lone cobalt adatom on the graphene surface
functional: DFT (PBEsol)
remark: the same calculation in r2SCAN+rVV10 missed its lab check on metal adatoms; functionals disagree on its spin
ΔE_ads from the free atom (negative = exothermic): -1.766 eV

pristine Ru(0001), Cl atom (in Cl3Ti; bonded to Ti, and to 2 Ru of the surface) of the adsorbed product of the step TiCl4 → TiCl3* + Cl*, coverage 0.99 per nm²
functional: r2SCAN+rVV10
remark: the product may have lower forms
Cl–Ti bond length: 2.38 Å
shortest Cl–Ru bond length to the surface: 2.63 Å
distance from Cl to the farthest surface Ru atom bonded to it: 2.70 Å
height z (z = 0 at the top heavy atom of the adsorbate-free surface): 2.3 Å

beta-Si3N4 (space group No. 176), complex formed by a P substitutional on Si and H in an interstitial position (P(Si)–H(i)), net spin 0 μB at charge +2 and 1 μB at charge +1, in a metastable form at charge +2
functional: HISS
remark: it has rearranged away from the named sites; one charge is never the lowest (negative U); the pair isn't bound at some charges; this method missed its lab check
(2+/+) level relative to the valence band maximum: 3.73 eV
(2+/+) level's depth below the conduction band minimum: 2.89 eV

bare Ir(111) surface, reaction AlHMe2 → AlMe2* + H* (dissociative adsorption), 1.02 nm² cell
functional: rev-vdW-DF2//r2SCAN+rVV10
remark: r2SCAN+rVV10 missed its lab check on barriers; a higher saddle may lie on the way; the saddle covers only a later part of the step; the saddle may be that of another motion
E_act, measured from the start of the reaction coordinate: 0.04 eV
saddle-point energy relative to the separated reactants: -3.21 eV